DFT results

When CrGeO5Sm in #55 is calculated with r2SCAN+U, the shear modulus of elasticity is 91 GPa and the elastic modulus is 235 GPa. When MgNiSc in #63 is calculated with r2SCAN meta-GGA, the formation energy per atom is -0.31 eV per atom. When the (102) surface of defect chalcopyrite ZnGa2S4 in I-4 is calculated with HSE06, as a correction to r2SCAN+rVV10, the HSE06 ionization potential is 7.24 eV and the EA (HSE06) is 3.55 eV. We ran r2SCAN meta-GGA on ullmannite-type PdSbSe and found that its net magnetization is 0.00 μB per atom. We ran r2SCAN meta-GGA on the (11-20) surface of MgZnTeSe in R3m and found that its adsorption energy of intact H2 (r²SCAN) is -0.12 eV. When a (21-31)-oriented surface of AlLu3O6 in #148 is calculated with r2SCAN meta-GGA, the surface formation energy is 1.45 J/m2. We ran the study of adsorption in HSE06 (starting from r2SCAN's structures) on the (010) surface of Ag2HgGeSeS3 in Cm and found that its HSE06 adsorption energy of CO is -0.25 eV. We ran r2SCAN meta-GGA on CrSb2Zr5 in #140 and found that its volume per atom is 21.7 Å³ per atom. When wurtzite-derived N4WZn3 is calculated with r2SCAN+rVV10, the net magnetization is 0.00 μB per atom. When a (111)-oriented surface of O8P4 in #15 is calculated with r2SCAN+rVV10, the surface formation energy is 0.21 J/m2. We ran r2SCAN meta-GGA on CuV2 in #71 (spin-unpolarized) and found that its theoretical density is 7.11 g/cm^3, its crystal binding energy relative to isolated atoms is 4.26 eV per atom and its density of states at the Fermi level is 0.824 per eV per atom. We ran r2SCAN meta-GGA on a (221)-oriented surface of LiSi2Y2 in #127 and found that its surface formation energy is 1.30 J/m2. We ran RPBE on a (112)-oriented surface of IrLa2Ni3Sn4 in #99 (slab: large) and found that its ΔE_F (RPBE) is -1.517 eV. When MgOSc2 in #166 is calculated with r2SCAN+rVV10, the shear modulus of elasticity is 43 GPa and the elastic modulus is 109 GPa. We ran DD-r2SCANH on rock-salt FK and found that its DD-r2SCANH minimum direct gap minus fundamental gap is 0.00 eV. We ran r2SCAN+rVV10 on BiBr3Sr3 in #221 and found that its net magnetization is 0.00 μB per atom.